First-principles data

Q: What does r²SCAN give for a Zn atom (bonded to 4 O; 3.37 Å from the defect) at an O vacancy holding one H (charge +1; as H on metal; the missing O was bonded to 1 In, 1 Ga and 1 Zn; nearest metals Ga at 1.8 Å, In at 2.1 Å, Zn at 2.5 Å, Ga at 2.8 Å and Zn at 3.4 Å) in a-InGaZnO (In:Ga:Zn = 1:2:1) (remark: not checked against measurements; a learned potential made the glass; without the cell's charged background, about 0.2 eV higher per unit of positive charge; with the core hole its sign may differ)?
A: The initial-state contribution to the Zn 1s binding energy shift from the average over Zn atoms in the defect-free film is 0.62 eV and the Zn 1s binding energy shift in the initial-state approximation, relative to the same atom without the defect is 0.36 eV.